formula & space group & system & theory & remark & magnetization M [μ_B/atom] \\
\hline
EuMn2P2 & P-3m1 & - & LDA+U & - & 2.03 \\
tetragonal PdFeOTe & P4/nmm, No. 129 & -1.5% uniaxial strain along [110], other dimensions held & optB88-vdW+U & - & 1.03 \\
trigonal VZr$_{2}$S$_{3}$Se$_{3}$ & P3m1, No. 156 & - & HSE & - & 0.11 \\
α-Sr2VO4 & I4/mmm & +3% biaxial strain in the (001) plane & r²SCAN & - & 0.14 \\
tetragonal FePd$_{2}$Pt & P4/mmm, No. 123 & - & HSE12 & - & 1.23 \\
orthorhombic V$_{2}$Fe & Fmmm, No. 69 & - & r²SCAN & doubtful & 0.27 \\
tetragonal Au$_{3}$AgNi$_{2}$ & P4/mmm, No. 123 & - & PBEsol+SOC & - & 0.02 \\
cubic Mg$_{3}$NiO$_{4}$ & Pm-3m, No. 221 & +1.5% uniaxial strain along [110] & DFT-LDA & - & 0.00 \\
monoclinic Ag$_{3}$PdNi & P2/m, No. 10 & at 16 GPa & GGA-PBEsol & - & 0.01 \\
MgCdCo2O4 & R3m & - & WC & not the ground state & 0.75 \\
1T-VTe2 & P-3m1 & +6.75% shear strain between [1-100] and [11-20] & TM & - & 0.41 \\
FeCu4S4 & I-42m & - & DFT-LDA & - & 0.44 \\